SevenNet-l3i5 (machine-learned potential) gives LuYLa₂O₆ (space group P3m1) (-3% (0001) biaxial strain) a strain-induced change in total energy of 20.81 meV atom⁻¹ and an average in-plane stress (tensile positive) of -7.726 GPa.

r2SCAN meta-GGA gives NiNa₂O₂ (space group Immm) (uniaxial ε_[100] = +3%, ε⊥ = 0) a strain-induced change in total energy of 8.548 meV atom⁻¹ and a uniaxial stress σ (positive in tension) of 7.387 GPa.

PET-OMAD-S (machine-learned potential) gives Ti₂CaBaO₆ (space group Fm-3m) ((110) in-plane biaxial strain of +3%, no out-of-plane cell relaxation) a strain-induced change in total energy of 26.50 meV atom⁻¹ and an average in-plane stress (tensile positive) of 11.05 GPa.

rigid-ion Morse (force field) gives ordered Mg₀.₂₅Zn₀.₇₅O (space group I-42m) (-1.5% (100) biaxial strain) a strain-induced change in total energy of 1.363 meV atom⁻¹ and an average in-plane stress (tensile positive) of -1.283 GPa.

PET-MAD-S 1.6 (machine-learned potential) predicts that cubic CsO₄Cl (+0.8% (001) biaxial strain) has a strain-induced change in total energy of 0.316 meV atom⁻¹ and an average in-plane stress (tensile positive) of 0.298 GPa.

GFN1-xTB (tight binding) gives Al2Ga2P3As (space group Pm) (+1.6% uniaxial strain along [100], other dimensions held) a strain-induced change in total energy of 2.369 meV atom⁻¹ and a uniaxial stress σ (positive in tension) of 2.109 GPa.

PET-MAD-S 1.6 (machine-learned potential) gives SnRb₂I₆ (space group Fm-3m) (-2.4% (001) biaxial strain) a strain-induced change in total energy of 2.508 meV atom⁻¹ and an average in-plane stress (tensile positive) of -0.450 GPa.

PET-OMat-S (machine-learned potential) predicts that 51R-SiC (space group R3m) (+4.5% biaxial strain in the (0001) plane) has a strain-induced change in total energy of 67.15 meV atom⁻¹ and an average in-plane stress (tensile positive) of 20.69 GPa.

DFT (PBE) gives HfZr4O10 (space group I4/m) (+1.5% biaxial strain in the (100) plane, other dimensions held) a strain-induced change in total energy of 8.914 meV atom⁻¹ and an average in-plane stress (tensile positive) of 8.297 GPa.

DFT (PBE) predicts that ordered Hf₀.₅Ti₀.₅O₂ (space group I-4m2) (+1.5% (001) biaxial strain) has a strain-induced change in total energy of 4.707 meV atom⁻¹ and an average in-plane stress (tensile positive) of 4.036 GPa.

PET-OMAD-S (machine-learned potential) gives ZnCd₃Mg₂Te₆ (space group C222) (uniaxial strain ∥ [100]: +0.5%) a strain-induced change in total energy of 0.060 meV atom⁻¹ and a uniaxial stress σ (positive in tension) of 0.121 GPa.

MACE-MPA-0 (machine-learned potential) predicts that PdCs₂I₆ (space group I4/mmm) (+0.5% (001) biaxial strain) has a strain-induced change in total energy of 0.176 meV atom⁻¹ and an average in-plane stress (tensile positive) of 0.122 GPa.

rigid-ion Morse (force field) gives Sc2Ti2O7 (space group C2/m) (+1.5% uniaxial strain along [100]) a strain-induced change in total energy of 1.151 meV atom⁻¹ and a uniaxial stress σ (positive in tension) of 1.832 GPa.

r2SCAN meta-GGA gives ordered Ge₀.₂₅Si₀.₇₅C (space group P3m1) (-1% (0001) biaxial strain) a strain-induced change in total energy of 4.173 meV atom⁻¹ and an average in-plane stress (tensile positive) of -6.227 GPa.

DFT (PBE) predicts that rhombohedral TiBaO₃ (space group R3m) (-1% (0001) biaxial strain) has a strain-induced change in total energy of 2.680 meV atom⁻¹ and an average in-plane stress (tensile positive) of -2.954 GPa.

PBE+D3(BJ) gives Bi6TeSe5 (space group P3m1) (+2% biaxial strain in the (0001) plane, other dimensions held) a strain-induced change in total energy of 7.654 meV atom⁻¹ and an average in-plane stress (tensile positive) of 1.991 GPa.

PET-OMat-S (machine-learned potential) predicts that TiGeSi (space group Fdd2) ((001) in-plane biaxial strain of +1.6%, no out-of-plane cell relaxation) has a strain-induced change in total energy of 8.328 meV atom⁻¹ and an average in-plane stress (tensile positive) of 5.264 GPa.

DFT (PBE) predicts that Ga₃Rb (space group I-4m2) (+1.2% (100) biaxial strain) has a strain-induced change in total energy of 1.150 meV atom⁻¹ and an average in-plane stress (tensile positive) of 0.622 GPa.

DFT-LDA predicts that Ge₄S₂SeTe (space group Pm) (-2% (001) biaxial strain) (remark: doubtful: this method may have relaxed the cell to another structure than the given one) has a strain-induced change in total energy of 4.124 meV atom⁻¹ and an average in-plane stress (tensile positive) of -2.266 GPa.

PBE+D3(BJ) predicts that YLaGeI₂ (space group R3m) (+2% (0001) biaxial strain) has a strain-induced change in total energy of 5.906 meV atom⁻¹ and an average in-plane stress (tensile positive) of 1.386 GPa.

PET-MAD-S 1.6 (machine-learned potential) predicts that MoN (space group P6₃/mmc) (strained +5.4% in shear between [1-100] and [0001]) has a strain-induced change in total energy of 15.92 meV atom⁻¹ and a shearing stress (τ) of 9.692 GPa.

DFT (PBEsol) gives ordered GaP₀.₂₅As₀.₇₅ (space group Pc) (+3% (010) biaxial strain) a strain-induced change in total energy of 18.33 meV atom⁻¹ and an average in-plane stress (tensile positive) of 4.396 GPa.

MACE-MPA-0 (machine-learned potential) gives WNa₂O₄ (space group Fd-3m) (+0.8% (001) biaxial strain) a strain-induced change in total energy of 0.539 meV atom⁻¹ and an average in-plane stress (tensile positive) of 0.733 GPa.

DFT (PBEsol) predicts that cubic GaAs (+2% (110) biaxial strain) has a strain-induced change in total energy of 7.950 meV atom⁻¹ and an average in-plane stress (tensile positive) of 2.863 GPa.

SevenNet-l3i5 (machine-learned potential) gives ordered Hf₀.₂₅Zr₀.₇₅C (space group C2/m) (+3% (010) biaxial strain) a strain-induced change in total energy of 32.57 meV atom⁻¹ and an average in-plane stress (tensile positive) of 12.78 GPa.

rVV10 predicts that SnF2Br2 (space group Cmmm) (+2.4% biaxial strain in the (010) plane, other dimensions held) has a strain-induced change in total energy of 10.55 meV atom⁻¹ and an average in-plane stress (tensile positive) of 2.336 GPa.

PET-OMAD-S (machine-learned potential) predicts that Al₂Ga₂InAs₅ (space group Cm) (+2% (001) biaxial strain) has a strain-induced change in total energy of 6.227 meV atom⁻¹ and an average in-plane stress (tensile positive) of 2.056 GPa.

DFT (PBE) predicts that cuprite (Cu₂O) (+3% (111) biaxial strain) has a strain-induced change in total energy of 4.136 meV atom⁻¹ and an average in-plane stress (tensile positive) of 1.967 GPa.

PET-OMAD-S (machine-learned potential) predicts that Al₂CoRu (space group P2₁) (+1.5% (100) biaxial strain) has a strain-induced change in total energy of 5.432 meV atom⁻¹ and an average in-plane stress (tensile positive) of 4.384 GPa.

DFT (PBE) predicts that WN2 (space group Fd-3m) (+4.5% uniaxial strain along [001]) has a strain-induced change in total energy of 9.395 meV atom⁻¹ and a uniaxial stress σ (positive in tension) of 2.697 GPa.

SevenNet-l3i5 (machine-learned potential) gives Nd2AlGaO6 (space group R-3) (+3% biaxial strain in the (0001) plane, other dimensions held) a strain-induced change in total energy of 27.92 meV atom⁻¹ and an average in-plane stress (tensile positive) of 12.36 GPa.

MACE-MPA-0 (machine-learned potential) gives Ga3AlO6 (space group Cm) (+1.5% uniaxial strain along [001], other dimensions held) a strain-induced change in total energy of 2.224 meV atom⁻¹ and a uniaxial stress σ (positive in tension) of 4.408 GPa.